Calculated properties

At the PBE level, Ba3HfZr2O9 (P4/mmm) shows a mean atomic volume of 15.0 Å3/atom. According to PBE, Cu2InGaO4 (P-6m2) has a calculated VBM–CBM gap of 0.32 eV. According to SevenNet-0 (machine-learned potential), NbW3 (Cmmm) (remark: without LO-TO splitting) has a highest-frequency Γ mode without LO–TO splitting of 195 1/cm. According to PBE, TiSnO3 (#74) has a mean atomic volume of 12.3 Å3/atom.